Calculated properties

- tetragonal C₂TaTi in #123: r2SCAN density of states N(E) averaged over approximately EF ± 0.2 eV 0.280 states/eV per atom, mean carrier speed at the Fermi energy 7.204 10⁵ m/s, shear modulus (VRH average) 229.8 GPa, E_VRH 550.9 GPa, C11 600.1 GPa, C12 187.3 GPa
- rhombohedral Bi₇Pt₄Sb in #146, (0001) plane strained biaxially by -1.6%: PBEsol volume 25 Å3/atom
- CaCdO2 in P4/mmm: vdW-DF-cx (remark: without LO-TO splitting) highest-frequency Γ mode without LO–TO splitting 602 cm-1
- trigonal strontium tin oxide in #156, lattice parameters set to SrCeO₃ values: PBE ⟨dNN⟩ 2.272 Å, ⟨dNN⟩ (Sn site, 7-fold coordination) 2.366 Å
- hexagonal SbTeV₂ in #187: r2SCAN (remark: not the ground state) density of states N(E) averaged over approximately EF ± 0.2 eV 0.565 states/eV per atom, mean carrier speed at the Fermi energy 3.391 10⁵ m/s, degree of spin polarisation around EF 43.94 %, largest on-site spin moment 1.853 μ_B
- cubic Al₄CdMgO₈ in #216: PBEsol+D3 (remark: doubtful: it includes the strain energy of another functional's geometry) enthalpy of formation -2.9 eV/atom
- Na2H6SnO6, sheet: PBEsol+D3(BJ) calculated direct band gap 4.022 eV
- monoclinic ordered Bi₂Se₀.₅Te₂.₅ in #8: rev-vdW-DF2 crystal density 7.778 g/cm3, ⟨dNN⟩ 2.954 Å, unit-cell parameter a 15.63 Å, cell parameter along the b axis 4.312 Å, c 9.867 Å, angle β between the conventional lattice vectors a and c 94.30 degrees
- cubic F₃NbRb in #221, at a pressure of 12 GPa: PET-OMat-S (machine-learned potential) volume 15 Å3/atom
- zinc-blende BP in F-43m: SevenNet-l3i5 (machine-learned potential) (remark: doubtful: it includes the strain energy of another functional's geometry) structural energy difference relative to the P63/mmc form -366.4 meV atom⁻¹
- tetragonal Hg₃PbSeTe₃ in #123, lattice parameters set to CdHg₃SeTe₃ values: PBEsol+D3 (remark: doubtful) density of states N(E) averaged over approximately EF ± 0.2 eV 0.413 states/eV per atom
- L11 CuNi in #166: PBEsol unit-cell parameter a 2.472 Å, c 12.21 Å, crystal density 9.425 g/cm3, ⟨dNN⟩ 2.472 Å, shortest interatomic distance involving Ni 2.472 Å